Computed values

* Ni3Ga2Al intermetallic (P-3m1, #164): r2SCAN meta-GGA quadrupole coupling size (Al) 0.620 MHz, highest NQR line (Al) 0.186 MHz